DFT results

free-standing (111) slab of nonpolar orthorhombic (Pbcn) HfO$_{2}$ with 5 cation layers, indexed on a 4.9 × 5.7 × 5.2 Å cell, with 1 HF taken up on each face per 48 Å² cell; PBEsol on r2SCAN+rVV10 geometries (remark: not checked against measurements; the bare film is only metastable; it may have no barrier to the lower form; only metastable); adsorption energy per HF relative to the bare film (negative if favorable): -2.429 eV
vacuum-separated Hf$_{0.5}$Zr$_{0.5}$O$_{2}$ (011) slab containing 4 cation planes and constructed from the non-centrosymmetric orthorhombic structure (space group Pca2_1), polar axis c, Hf and Zr in alternate planes, 1×2 cell, with 1 × (O²⁻ added on the positive face and O²⁻ taken off on the negative face) per 75 Å² cell, faces named by its polarization as cut; PBEsol on r2SCAN+rVV10 geometries (remark: not checked against measurements; the film left that phase as it relaxed, and what it became depends on the search; the bare film is only metastable); total-energy difference from the pristine slab per charge pair introduced at the surfaces (negative = stabilizing): -2.807 eV
vacuum-separated ZrO$_{2}$ (101) slab containing 8 cation planes and constructed from the non-centrosymmetric orthorhombic structure (space group Pca2_1), polar axis c, with 1 × (F⁻ added on the positive face and O replaced by F on the negative face) per 37 Å² cell; PBEsol on r2SCAN+rVV10 geometries (remark: not checked against measurements; the bare film is only metastable); energy change ΔE on adding charges to the faces of the bare film by uptake of HF and loss of H$_{2}$O (per pair, negative when favoured): -3.848 eV